PBE+D3(BJ) run on ordered W₀.₅Mo₀.₅Te₂ (Pmn2₁, no. 31) finished: unit cell dimension a = 3.485 Å, unit cell dimension b = 6.293 Å, unit-cell parameter c = 13.41 Å, D_calc = 8.923 g/cm^3, mean NN distance = 2.738 Å, average distance d_avg from Mo to the 8 nearest atoms = 2.780 Å
PBE+D3(BJ) run on BeZn2S2Te (Imm2), (010) surface, 3.9 Å film finished: ionisation energy = 4.68 eV
PBE run on MoGeSi (I4mm), (100) surface, 9.8 Å film finished: surface energy = 2.22 J m⁻²
PBE run on Mn2AlSb, (100) film, about 10 Å thick (on the ordered crystal's own axes) finished: N(E) within ~0.2 eV of E_F = 0.708 states/eV per atom, spin polarization ratio near the Fermi energy = -41.79 %, max. atomic spin moment m_s = 3.255 μB
PBE run on Hf₃SSe₄Te (P3m1, no. 156) finished: N(E) within ~0.4 eV of E_F = 0.138 states/eV per atom
PET-OMat-S+D3(BJ) (machine-learned potential) run on WS₂ (P6₃/mmc, no. 194), freestanding sheet, 2 layers finished: cleavage energy E_cl = 0.55 J m⁻²
PBEsol run on WMo2 (Fmmm), (001) surface, 20.0 Å film finished: surface energy = 3.19 J m⁻²
PBE run on NbCo₂Al (P4/mmm, no. 123), (110) slab, 5.9 Å film finished: mean NN distance = 2.515 Å, z_max − z_min of the slab's atomic positions = 4.445 Å, shortest interatomic distance d_min = 2.462 Å
PBE run on CaH2O2, F substituting for O in a sheet, 12.5% F (remark: doubtful) finished: ionisation energy = 5.57 eV
PET-OMAD-S (machine-learned potential) run on Ge₂Sn (P-3m1, no. 164), (11-20) slab, 8.4 Å film, hydrogen-capped finished: surface formation energy with respect to the bulk and H₂ molecules = 0.352 J m⁻²
LDA run on rocksalt SnSe (Fm-3m, no. 225), bismuth at the tin position, 1 in 16 finished: calculated energy separation between the highest filled and lowest empty states = 0.000 eV
HSE06@PBE run on CsO₃Cl (Pmn2₁, no. 31), (100) slab, 6.6 Å film finished: ionisation energy = 7.44 eV
r²SCAN run on MgCdZn3S5 (R3m), (11-20) surface, 7.7 Å film finished: electron affinity (EA) = 3.30 eV
PBE run on Cs₄SnS₄ (P-43m, no. 215) finished: calculated largest eigenvalue gap in the neighborhood of the Fermi level = 2.171 eV, calculated energy separation between the highest filled and lowest empty states = 2.171 eV
EAM (force field) run on ordered Mo₀.₂₅W₀.₇₅ (Fm-3m, no. 225) finished: enthalpy of mixing ΔH_mix with respect to pure Im-3m molybdenum and Im-3m tungsten = 9.308 meV/atom
PBE run on MgRuSn₄ (I4/mcm, no. 140), zinc at the magnesium position, 1 in 4 (remark: doubtful) finished: N(E) within ~0.4 eV of E_F = 0.244 states/eV per atom